Simulation summary

[EAM (force field)] Ni2 Pd1 (space group #164): volume per atom = 12.5 A^3/atom
[LDA] Ni3Cu3Sn2 (space group P-6m2): volume per atom = 12.7 A^3/atom